First-principles data

* BaGa2Au3 [P-3m1, No. 164]: GGA-PBEsol (remark: doubtful: the cell and its end members may not have kept one structure) alloy formation enthalpy from the P6/mmm parent compounds BaGa5 and BaAu5 -196.4 meV/atom